DFT results

Rh12CoNi3 (space group P4/mmm) was studied in OFR2 (remark: doubtful: it includes the strain energy of another functional's geometry), where its formation energy from the elements equals 0.05 eV atom⁻¹.